Compound, Symmetry, System, Method, Remark, Result
amorphous Ga-Zn oxide (Ga:Zn = 1:5), -, "O atom (neighbours Zn at 1.83 Å (which has 3 O), Zn at 1.89 Å (5 O), Zn at 1.94 Å (4 O); 3.22 Å from the defect) at an O vacancy (charge +2; the missing O was bonded to 4 Zn; nearest metals Zn at 2.3 Å, Zn at 2.7 Å, Zn at 2.8 Å, Zn at 3.4 Å and Zn at 3.7 Å), 1 eV broadening, energy scale calibrated to ZnO's measured peak", LAK with a full core hole on r2SCAN geometries, such values missed their lab check; a learned potential made the glass, oxygen K-edge photoabsorption onset (defined by σ reaching 0.25 Mb) 530.82 eV; centre of gravity of the oxygen K-edge X-ray absorption spectrum over 528–548 eV 538.43 eV; O K-edge XANES peak energy (peak 1 of 3) 534.9 eV; energy position of oxygen K-edge XANES peak 2 of 3 539.8 eV; O K-edge absorption peak energy (3rd of 3 peaks) 544.9 eV
amorphous GeO2, -, "one He atom, at one cell's bottleneck, in a ring of 7 Ge and 7 O atoms, centred 2.27 Å from the nearest atom of the undisturbed glass, closest contact He to O 2.55 Å, at the transition state", r2SCAN+rVV10, a learned potential made the glass, highest harmonic vibrational wavenumber of the guest in the rigid glass 310 cm⁻¹; 2nd highest harmonic vibrational wavenumber of the guest in the rigid glass 200 cm⁻¹
polar tetragonal (P4mm) PbZr0.5Ti0.5O3(001) slab between the (001) faces of two short-circuited vanadium electrodes, -, "17 cation planes thick, ending in (Zr,Ti)O2, ordered alloy, bcc V strained to fit the film, abrupt single-domain model, planes counted from the interface that the polarization points away from", r2SCAN+rVV10, not checked against measurements; the electrode is strained by up to 5.3%, mean net Bader charge on the cations of cation layer 7 2.45 e; mean net Bader charge on the cations of cation layer 8 1.40 e; mean net Bader charge on the cations of cation layer 9 2.45 e; mean net Bader charge on the cations of cation layer 10 1.40 e; mean net Bader charge on the cations of cation layer 11 2.45 e; mean net Bader charge on the cations of cation layer 12 1.40 e
a Si dangling bond (backed by two Si and one O) near the interface of Al2O3 on Si(001), -, "0.6 Å into the Si from interface 1, the upper (001) face of Si against Al2O3, total charge -1, reaction: Si-H → H in one of that atom's back bonds", DFT-r2SCAN, "one path at one site in one model; a carrier stays in the bands, so the reacting atoms have another charge; only H's modes are counted, with one too many at the saddle; the same calculation in HSE06 missed its lab check", "zero-point energy contribution to the forward reaction barrier for hydrogen (¹H) -0.051 eV; ΔZPE of the forward barrier for D -0.036 eV; ΔZPE of the reverse barrier with hydrogen -0.020 eV; zero-point energy correction to the reverse barrier for deuterium -0.014 eV; zero-point energy correction to the reaction energy, with hydrogen -0.031 eV; zero-point energy contribution to ΔE of reaction, with deuterium -0.022 eV"
Hf0.5Zr0.5O2/SiO2 gate stack on Si(001), -, Si atom (bonded to 3 O at 1.62 to 1.65 Å and 1 Si at 2.42 Å; 1.6 Å from the defect's centre; 2.6 Å into the amorphous SiO2 from the Si/SiO2 interface at the channel's lower face) at an O vacancy (charge 0; 2.3 Å into the amorphous SiO2 from the SiO2/Hf0.5Zr0.5O2 interface nearest the channel's lower face) in a stack, PBEsol ΔSCF on HSE06 geometries, atoms' shifts narrowly missed their lab check; one small model of the interface; includes a wider rearrangement of the stack; the frozen core made Si's shifts 12% too large in test molecules; includes this model's interface dipole, "Si 2p BE shift (zero at the mean line inside defect-free Si) 2.70 eV; initial-state component of the Si 2p binding-energy shift, referenced to the average peak position inside the pristine silicon 1.18 eV; final-state component of the Si 2p CLS (vs. defect-free Si interior average) 1.52 eV"
otherwise H-covered diamond(001)-2×1, -, "reaction Br* + H* → HBr(g) (recombinative desorption) at the two atoms of one dimer (C-Br and C-H), 1.01 nm² cell", HSE06-D3(BJ)//r2SCAN+rVV10, not checked against measurements; the surface rearranged as it relaxed, E_rxn to fully separated products 3.40 eV
the reaction Mo((CH3)3CN)2(N(CH3)2)2* → Mo((CH3)3CN)2(CH3NCH2)(N(CH3)2)* + H* on Si-terminated tetragonal MoSi2(112) precovered with 4.8 CH3 per nm², -, 1.65 nm² cell, harmonic transition-state theory on RPBE//rev-vdW-DF2, "the barrier may be too high, as the path starts above the reactants' lowest state; the surface itself rearranges; the layer rearranges into a higher form than its reference, and a lower one may exist; may be too fast, as any rise to the separated fragments isn't counted", "log10(s_r) at 300 °C, with s_r the reactive sticking coefficient without blocking by the layer -35.0"
P42/nmc tetragonal polymorph of ZrO2 with 1.56% of the anion sites substituted by N and 1.56% by Cl, -, "Zr32O62NCl supercell, zero stress", DFT-HSE06, "not checked against measurements; the tetragonal cell is distorted, and is tetragonal only on average", theoretical bandgap (counting any defect levels) 5.34 eV
bare (010)-oriented β-Ga2O3 surface, -, "surface Ga atom (bonded to 3 O, and to 2 F of the adsorbate; 0.1 Å above the adsorbate-free surface's top heavy atom) beside reacted MoF6 (split into F4Mo (on Ga and O) and 2 × F (on Ga)), surface concentration Γ = 0.73 nm⁻²", PBEsol ΔSCF on r2SCAN+rVV10 geometries, "its lab check passed, but had no case like this; the surface is metastable, as it has a lower form; its calibration, in a metal, may not carry over; other products may be lower", "Ga 2p3/2 BE (vs. E_vac of the adsorbate-free surface, one-point calibration to experiment) 1123.81 eV"
hydroxylated (0001) surface of α-Al2O3 at a bridging OH coverage of 15.3 nm⁻², -, "band of the symmetric Si-C stretch of CH3 bonded to Si (one mode per cell) at the reacting site after the step O-H* + SiMe3Cl → O-SiMe3* + HCl, A_cell = 1.4 nm²", HSE06-D3(BJ), the product may have lower forms, mean internuclear distance r of the bonds taking part in the stretch 1.881 Å
atomic Cl adsorbate on the Si termination of NiSi2(111) after preadsorption of H to an areal density of 7.8 atoms/nm², -, lateral cell area: 1.15 nm², rev-vdW-DF2, -, nearest surface Si distance from adsorbate Cl 2.10 Å
reaction Rh(C2H4)2(Cp)* → Rh(C2H4)(Cp)* + C2H4* on Rh(100), -, -, harmonic transition-state theory on RPBE//rev-vdW-DF2, "an adsorbate's ring lies on the surface, and has nearly left its metal; an earlier saddle may be higher", log₁₀ of the forward rate constant k_f (s⁻¹) at 200 °C 10.8; log₁₀ of the forward rate constant k_f (s⁻¹) at 300 °C 11.1; log₁₀ of the forward rate constant k_f (s⁻¹) at 400 °C 11.3
initially clean InP(110) after adsorption of 4.1 Br atoms per nm², -, "removal of one surface atom as InBr3(g), A = 1.47 nm² per surface cell", rev-vdW-DF2//r2SCAN+rVV10, "not checked against measurements; a rebuilt layer, which a real surface needn't reach; an upper bound", "ΔE_rem (minimum over sites found, any ligands supplied by the surface) 3.23 eV"
In-Ga-O in the amorphous phase (In:Ga at. ratio 1:2), -, "O atom (of a hydroxyl; neighbours Ga at 1.93 Å (which has 5 O), In at 2.41 Å (7 O); H at 0.971 Å; 0.97 Å from the defect) at interstitial H (charge +1; as a hydroxyl; nearest metals Ga at 2.3 Å, In at 2.7 Å, Ga at 3.1 Å, In at 3.3 Å and Ga at 3.3 Å)", DFT-r2SCAN, "not checked against measurements; a learned potential made the glass; without the cell's charged background, about 0.2 eV higher per unit of positive charge; with the core hole its sign may differ", O 1s BE shift (initial state only) vs. mean O BE of the defect-free film 1.04 eV; initial-state O 1s core-level shift (CLS) from the same atom's binding energy in the pristine structure 1.29 eV
substitutional S on the O site near the interface of amorphous SiO2 on monolayer MoS2, -, "at a depth of 7.0 Å in amorphous SiO2 from interface 2, 2-fold coordinated by Si", HISS, one site in one model; shallow levels aren't counted, charge state stable throughout the bandgap of single-layer MoS2 0.00 e
Nb segregated to the coincidence interface between Mo(110) and Ti(0001), -, "preferred site, one solute per 1.05 nm², interface cell of 15:14 surface cells, relative rotation 0.4°, strain applied to Ti 1.4% and -0.6%", DFT-r2SCAN, "an idealized interface, with no sites tried inside the Ti; the partner has distorted", shortest Nb–Ti interatomic distance involving the solute 2.62 Å; shortest Nb–Mo interatomic distance involving the solute 2.75 Å; m_Hirshfeld of the Nb solute 0.00 μB; V_Vor(Nb solute) 16.4 Å³
amorphous In-Zn oxide (In:Zn = 2:1), -, "In atom (bonded to 5 O; to 6 O without the defect; 3.94 Å from the defect) at interstitial H (charge -1; as a hydroxyl; nearest metals In at 2.4 Å, In at 2.6 Å, Zn at 2.7 Å, Zn at 2.7 Å and In at 2.8 Å)", LAK on r2SCAN geometries, "such values missed their lab check, which had only other elements; a learned potential made the glass; it may ionize in a larger cell; metals trap two of the electrons, and in HSE06 such forms are almost never as stable as charge +1", indium-115 quadrupolar coupling C_Q 264 MHz
2×2 adatom structure of clean Ge(111), -, "neutral S atom on Ge's site, lateral cell area of 1.66 nm²", r2SCAN+rVV10, the dopant has lost some of that site's bonds, mean length of the S atom's bonds to the host (in an adatom's place) 2.57 Å
zinc blende AlAs, F-43m, "vanadium-on-Al substitution, μ_tot(q = 0) = 2 μB, μ_tot(q = -1) = 3 μB", DD-r2SCAN, such values missed their lab check, "E_rel (q = 0, from the q = -1 geometry) 0.22 eV; Huang–Rhys S of the final charge state 0 after a vertical transition at the geometry of charge state -1 11; effective phonon energy ħΩ in charge state 0, along the 0/-1 configuration coordinate 18 meV; E_rel (q = -1, from the q = 0 geometry) 0.20 eV; Huang–Rhys S of the final charge state -1 after a vertical transition at the geometry of charge state 0 11; effective phonon energy ħΩ in charge state -1, along the 0/-1 configuration coordinate 17 meV"
gas-phase protolysis TaH3Cp2 + N2H4 → TaH2(NH2NH)Cp2 + H2, -, -, transition-state theory with Eckart tunneling on PBE0-D3(BJ)//ωB97X-D3(BJ), "the same calculation in ωB97M-V missed its lab check on rates; part of the path wasn't followed, so the barrier may be higher", log10 k_HPL at 100 °C (k in cm³/molecule/s) -40.8; log10 k_HPL at 200 °C (k in cm³/molecule/s) -35.2; log10 k_HPL at 300 °C (k in cm³/molecule/s) -31.5; log10 k_HPL at 400 °C (k in cm³/molecule/s) -28.9
triclinic Ge4Se3S, P-1, "interstitial P, ordered alloy", r2SCAN+rVV10, -, minimum P–S interatomic distance in charge state +3 2.07 Å; minimum P–S interatomic distance in charge state +2 2.06 Å; minimum P–S interatomic distance in charge state -1 2.04 Å
"AlN (wurtzite), Li content 2.08% and Ti content 4.17% of cation sites", -, "fully relaxed, one Al45Ti2LiN48 SQS, uniform switching through the layered hexagonal (P6_3/mmc) structure", DFT (LDA), the same calculation in r2SCAN+rVV10 missed its lab check; real films switch at far lower fields, "intrinsic coercive field from the maximum slope of the switching path, forward 22.0 MV/cm; theoretical intrinsic coercivity from the steepest slope of the polarization-reversal path, backward 22.0 MV/cm"
amorphous In2O3, -, "reaction In-O + HCl → In-Cl + H-O of one molecule with one In-O bond, at one 2.02 Å bond picked for a low product, with the attacked In bonded to 5 O, and the leaving O to 3 In at angles of 91° and 119° to the bond", r2SCAN+rVV10, this method missed its lab check on reaction energies; a learned potential made the glass; other bonds change too; the search is unsure in glasses with a metal; the molecule falls apart with no barrier; the attacked bond doesn't fully break, reaction energy relative to the gas-phase molecule and the pristine glass (negative = exothermic) -0.66 eV
chromium-doped wurtzite GaN (25% of cation sites), -, "fully relaxed Ga36Cr12N48 supercell, one special quasi-random structure", HSE06 on r2SCAN+rVV10 geometries, "this method missed its lab check; a structure has almost no gap, so the k-mesh may be too coarse", theoretical bandgap (counting any defect levels) 1.00 eV